First-principles data

Formula; Space group; System; Method; Electron mass in HSE06, in the lightest direction [mₑ]; Electron mass in HSE06, in the heaviest direction [mₑ]; Density-of-states mass of the electrons in HSE06 [mₑ]; Assured density-of-states mass of the electrons in HSE06 [mₑ]; Complexity factor of the electrons in HSE06; Assured complexity factor of the electrons in HSE06
ZrSe₂S; P2₁/m, No. 11; carriers: electrons; a calculation of masses (PBEsol's bands fitted to HSE06's, with spin-orbit coupling); 0.10; 2.67; 0.70; 0.67; 4.1; 3.9